CdMg4O5 (I-4m2), -0.8% biaxial strain in the (001) plane; LDA; CBM effective mass 0.34 m0
rhombohedral Pb3P2O8, (11-20)-plane biaxial strain: +3%, cell clamped out of plane; rev-vdW-DF2; CBM effective mass 0.58 m0
Al3BP4 (R3m), on the lattice of Al3BAs4; GGA-PBEsol; CBM effective mass 0.18 m0
strontium hafnium lead oxide Sr2HfPbO6 (C2/m, no. 12); LAK; CBM effective mass 0.41 m0
ordered Hf0.5Zr0.5SiO4 (Cmm2, no. 35), in the unit cell of HfZrTi2O8; GGA-PBE (remark: doubtful); CBM effective mass 0.69 m0
wurtzite MgO (P63mc), at 6 GPa; PBEsol+D3; CBM effective mass 0.35 m0
BaAl2HfO6 (R32); r²SCAN; CBM effective mass 0.60 m0
ordered W0.75Mo0.25S2 (P-6m2, no. 187); GFN1-xTB (tight binding); CBM effective mass 0.89 m0